DFT results

formula & space group & method & formation enthalpy [eV per atom] \\
\hline
SbTaO4 & Cmc21 & r2SCAN & -2.41 \\
GaLaN2 & P3121, #152 & PET-OMAD-S (machine-learned potential) & -0.79 \\